Within r2SCAN molecular dynamics, one impact of a neutral 25 eV Ar atom on p(2×2) asymmetric-dimer model of clean Si(100) (incident along the normal, on a line that passes 1.31 Å from Si 0.7 Å below the top and 0.90 Å from Si 1.4 Å below the top, slab at 0 K, depths below the host's highest atom, negative above it) (remark: one trajectory, not a mean) is found to have a distance from the projectile to the nearest atom at 37.3 fs of 1.75 angstrom, a distance from the projectile to the nearest atom at 63.4 fs of 2.97 angstrom, a distance from the projectile to the nearest atom at 135 fs of 3.06 angstrom, a distance from the projectile to the nearest atom at 219 fs of 3.10 angstrom, a distance from the projectile to the nearest atom at 303 fs of 3.66 angstrom and a distance from the projectile to the nearest atom at 351 fs of 4.13 angstrom.
Within r2SCAN molecular dynamics, one impact of a neutral 6.8 eV Xe atom on pristine Pt(111) (angle to normal: 45°, impact parameters: 1.84 Å and 1.91 Å (two top-layer Pt atoms), slab temperature: 0 K, depth origin: topmost host atom, positive downward) (remark: one trajectory, not a mean) is found to have a distance from the projectile to the nearest atom at 1.3 fs of 4.46 angstrom, a distance from the projectile to the nearest atom at 24 fs of 3.97 angstrom, a distance from the projectile to the nearest atom at 44.4 fs of 3.59 angstrom, a distance from the projectile to the nearest atom at 64.9 fs of 3.10 angstrom, a distance from the projectile to the nearest atom at 85.7 fs of 2.62 angstrom and a distance from the projectile to the nearest atom at 108.1 fs of 2.30 angstrom.
Within r2SCAN molecular dynamics, one impact of a neutral 5 eV Ar atom on graphite(0001) (incident at 45° from the normal, on a line that passes 2.00 Å from C at the top and 1.01 Å from C at the top, slab at 0 K, depths below the host's highest atom, negative above it) (remark: one trajectory, not a mean) is found to have a distance from the projectile to the nearest atom at 1.3 fs of 3.50 angstrom, a distance from the projectile to the nearest atom at 15.6 fs of 3.01 angstrom, a distance from the projectile to the nearest atom at 28.6 fs of 2.70 angstrom, a distance from the projectile to the nearest atom at 44.2 fs of 2.56 angstrom, a distance from the projectile to the nearest atom at 52 fs of 2.43 angstrom and a distance from the projectile to the nearest atom at 62.4 fs of 2.45 angstrom.
Within r2SCAN molecular dynamics, one impact of a neutral 25 eV He atom on bare W(100) (incident along the normal, on a line that passes 0.77 Å from W at the top and 1.23 Å from W 1.5 Å below the top, slab at 0 K, depths below the host's highest atom, negative above it) (remark: one trajectory, not a mean) is found to have a distance from the projectile to the nearest atom at 0.4 fs of 3.51 angstrom, a distance from the projectile to the nearest atom at 2.2 fs of 2.88 angstrom, a distance from the projectile to the nearest atom at 4.1 fs of 2.26 angstrom, a distance from the projectile to the nearest atom at 6 fs of 1.66 angstrom, a distance from the projectile to the nearest atom at 8.1 fs of 1.16 angstrom and a distance from the projectile to the nearest atom at 10.4 fs of 1.33 angstrom.